When CuFeO (P4/nmm) is calculated with PBEsol+DMFT (remark: not the ground state), the maximum long-time d-shell magnetic moment in the paramagnetic phase is 3.713 Bohr magnetons and the max. instantaneous d moment is 3.775 Bohr magnetons.
When FePd5V2 (I4/mmm) is calculated with PBEsol+DMFT, the maximum long-time d-shell magnetic moment in the paramagnetic phase is 2.791 Bohr magnetons and the max. instantaneous d moment is 2.904 Bohr magnetons.
When Cu3Au-type Ir3Ti is calculated with PBEsol+DMFT, the maximum long-time d-shell magnetic moment in the paramagnetic phase is 0.068 Bohr magnetons, the max. instantaneous d moment is 1.564 Bohr magnetons and the m*/m_band is 1.015.
We ran PBEsol+DMFT on NTi6 (P-31m) and found that its maximum long-time d-shell magnetic moment in the paramagnetic phase is 0.135 Bohr magnetons, its max. instantaneous d moment is 1.635 Bohr magnetons and its m*/m_band is 1.241.
When AsCu2Te (P-6m2) (lattice fixed to that of Pd2AsTe) is calculated with PBEsol+DMFT, the maximum long-time d-shell magnetic moment in the paramagnetic phase is 0.004 Bohr magnetons, the max. instantaneous d moment is 0.389 Bohr magnetons and the m*/m_band is 1.003.
When NiSiSr (P4/nmm) is calculated with PBEsol+DMFT, the maximum long-time d-shell magnetic moment in the paramagnetic phase is 0.053 Bohr magnetons, the max. instantaneous d moment is 0.968 Bohr magnetons and the m*/m_band is 1.110.
We ran PBEsol+DMFT on TiAuGa (F-43m) (on the lattice of HfAuGa) and found that its maximum long-time d-shell magnetic moment in the paramagnetic phase is 0.025 Bohr magnetons and its max. instantaneous d moment is 1.640 Bohr magnetons.
We ran PBEsol+DMFT on IrNi5 (Cmmm) and found that its maximum long-time d-shell magnetic moment in the paramagnetic phase is 0.231 Bohr magnetons, its max. instantaneous d moment is 1.057 Bohr magnetons and its m*/m_band is 1.690.
We ran PBEsol+DMFT on manganese mononitride (P-62m) and found that its maximum long-time d-shell magnetic moment in the paramagnetic phase is 3.121 Bohr magnetons and its max. instantaneous d moment is 3.455 Bohr magnetons.
When MoW3Ir2Ni2 (Fmm2) is calculated with PBEsol+DMFT, the maximum long-time d-shell magnetic moment in the paramagnetic phase is 0.116 Bohr magnetons, the max. instantaneous d moment is 1.737 Bohr magnetons and the m*/m_band is 1.166.
We ran PBEsol+DMFT on NbSc2Zn (P4/mmm) (-2.4% biaxial strain parallel to (100)) and found that its maximum long-time d-shell magnetic moment in the paramagnetic phase is 0.147 Bohr magnetons, its max. instantaneous d moment is 1.796 Bohr magnetons and its m*/m_band is 1.051.
We ran PBEsol+DMFT on titanium ditelluride (Fd-3m) and found that its maximum long-time d-shell magnetic moment in the paramagnetic phase is 0.076 Bohr magnetons and its max. instantaneous d moment is 1.476 Bohr magnetons.
We ran PBEsol+DMFT on Al2BLaRu2 (P4/mmm) and found that its maximum long-time d-shell magnetic moment in the paramagnetic phase is 0.053 Bohr magnetons, its max. instantaneous d moment is 1.441 Bohr magnetons and its m*/m_band is 1.065.
We ran PBEsol+DMFT on BaPd2Sn2 (P-1) and found that its maximum long-time d-shell magnetic moment in the paramagnetic phase is 0.011 Bohr magnetons, its max. instantaneous d moment is 0.630 Bohr magnetons and its m*/m_band is 1.006.
We ran PBEsol+DMFT on Fe2InMn (Fm-3m) and found that its maximum long-time d-shell magnetic moment in the paramagnetic phase is 2.902 Bohr magnetons and its max. instantaneous d moment is 3.212 Bohr magnetons.
When CoFe2Ge (P4/mmm) (+1% biaxial strain parallel to (100)) is calculated with PBEsol+DMFT, the maximum long-time d-shell magnetic moment in the paramagnetic phase is 2.068 Bohr magnetons and the max. instantaneous d moment is 2.459 Bohr magnetons.
We ran PBEsol+DMFT on Cu3Co (R-3m) and found that its maximum long-time d-shell magnetic moment in the paramagnetic phase is 1.427 Bohr magnetons, its max. instantaneous d moment is 1.762 Bohr magnetons and its m*/m_band is 5.213.
When K2TiRuC6 (Fm-3m) is calculated with PBEsol+DMFT, the maximum long-time d-shell magnetic moment in the paramagnetic phase is 0.024 Bohr magnetons, the max. instantaneous d moment is 1.540 Bohr magnetons and the m*/m_band is 1.005.
When Mo2V (I4/mmm) is calculated with PBEsol+DMFT, the maximum long-time d-shell magnetic moment in the paramagnetic phase is 0.102 Bohr magnetons, the max. instantaneous d moment is 1.816 Bohr magnetons and the m*/m_band is 1.153.
We ran PBEsol+DMFT on CsCl-type cobalt monosilicide (Pm-3m) and found that its maximum long-time d-shell magnetic moment in the paramagnetic phase is 0.257 Bohr magnetons, its max. instantaneous d moment is 1.313 Bohr magnetons and its m*/m_band is 1.444.
When AlPt2SrTi (I-4m2) is calculated with PBEsol+DMFT, the maximum long-time d-shell magnetic moment in the paramagnetic phase is 0.306 Bohr magnetons, the max. instantaneous d moment is 1.625 Bohr magnetons and the m*/m_band is 1.137.
When Al2Co5La (I4/mmm) is calculated with PBEsol+DMFT, the maximum long-time d-shell magnetic moment in the paramagnetic phase is 1.242 Bohr magnetons, the max. instantaneous d moment is 1.704 Bohr magnetons and the m*/m_band is 2.974.
We ran PBEsol+DMFT on Ca3CoC4 (C2/m) and found that its maximum long-time d-shell magnetic moment in the paramagnetic phase is 0.422 Bohr magnetons, its max. instantaneous d moment is 1.373 Bohr magnetons and its m*/m_band is 1.791.
When CMo2 (P-3m1) is calculated with PBEsol+DMFT, the maximum long-time d-shell magnetic moment in the paramagnetic phase is 0.047 Bohr magnetons, the max. instantaneous d moment is 1.749 Bohr magnetons and the m*/m_band is 1.105.